Simulation summary

At the Boltzmann equation in r2SCAN+U, with Mn's mass set to 24.3 level, VMnSiO4 (space group Imma) (temperature: 300, mass of: Mn, mass: 24.3) (remark: without scattering by spins) shows a mean lattice thermal conductivity at 300 K by the Boltzmann equation in r2SCAN+U, with one element's mass changed of 18.87 W/(m K), a lattice thermal conductivity in its best direction at 300 K by the Boltzmann equation in r2SCAN+U, with one element's mass changed of 19.79 W/(m K), a lattice thermal conductivity in its worst direction at 300 K by the Boltzmann equation in r2SCAN+U, with one element's mass changed of 17.18 W/(m K), a ratio of the best direction's lattice thermal conductivity to the worst's at 300 K by the Boltzmann equation in r2SCAN+U, with one element's mass changed of 1.15, a mean lattice thermal conductivity with one isotope of each element at 300 K by the Boltzmann equation in r2SCAN+U, with one element's mass changed of 18.90 W/(m K) and a lattice thermal conductivity along a at 300 K by the Boltzmann equation in r2SCAN+U, with one element's mass changed of 19.63 W/(m K).
At the Boltzmann equation in r2SCAN+U, with Be's mass set to 24.3 level, Cr4CoBeO8 (space group F-43m) (temperature: 300, mass of: Be, mass: 24.3) (remark: without scattering by spins) shows a mean lattice thermal conductivity at 300 K by the Boltzmann equation in r2SCAN+U, with one element's mass changed of 15.62 W/(m K), a lattice thermal conductivity in its best direction at 300 K by the Boltzmann equation in r2SCAN+U, with one element's mass changed of 15.62 W/(m K), a lattice thermal conductivity in its worst direction at 300 K by the Boltzmann equation in r2SCAN+U, with one element's mass changed of 15.62 W/(m K), a ratio of the best direction's lattice thermal conductivity to the worst's at 300 K by the Boltzmann equation in r2SCAN+U, with one element's mass changed of 1.00, a mean lattice thermal conductivity with one isotope of each element at 300 K by the Boltzmann equation in r2SCAN+U, with one element's mass changed of 15.73 W/(m K) and a lattice thermal conductivity along a at 300 K by the Boltzmann equation in r2SCAN+U, with one element's mass changed of 15.62 W/(m K).
According to Boltzmann equation in r2SCAN+U, with W's mass set to 52, WBO3 (space group R-3c) (temperature: 300, mass of: W, mass: 52.0) (remark: without scattering by spins) has a mean lattice thermal conductivity at 300 K by the Boltzmann equation in r2SCAN+U, with one element's mass changed of 40.39 W/(m K), a lattice thermal conductivity in its best direction at 300 K by the Boltzmann equation in r2SCAN+U, with one element's mass changed of 40.95 W/(m K), a lattice thermal conductivity in its worst direction at 300 K by the Boltzmann equation in r2SCAN+U, with one element's mass changed of 39.26 W/(m K), a ratio of the best direction's lattice thermal conductivity to the worst's at 300 K by the Boltzmann equation in r2SCAN+U, with one element's mass changed of 1.04, a mean lattice thermal conductivity with one isotope of each element at 300 K by the Boltzmann equation in r2SCAN+U, with one element's mass changed of 40.88 W/(m K) and a lattice thermal conductivity along a at 300 K by the Boltzmann equation in r2SCAN+U, with one element's mass changed of 40.95 W/(m K).
According to Boltzmann equation in r2SCAN+U, with Cd's mass set to 200.6, brannerite-type V2CdO6 (temperature: 300, mass of: Cd, mass: 200.6) has a mean lattice thermal conductivity at 300 K by the Boltzmann equation in r2SCAN+U, with one element's mass changed of 4.17 W/(m K), a lattice thermal conductivity in its best direction at 300 K by the Boltzmann equation in r2SCAN+U, with one element's mass changed of 6.96 W/(m K), a lattice thermal conductivity in its worst direction at 300 K by the Boltzmann equation in r2SCAN+U, with one element's mass changed of 2.51 W/(m K), a ratio of the best direction's lattice thermal conductivity to the worst's at 300 K by the Boltzmann equation in r2SCAN+U, with one element's mass changed of 2.77, a mean lattice thermal conductivity with one isotope of each element at 300 K by the Boltzmann equation in r2SCAN+U, with one element's mass changed of 4.19 W/(m K) and a mean width of the phonons, as a share of their frequency, at 300 K by the Boltzmann equation in r2SCAN+U, with one element's mass changed of 3.10 %.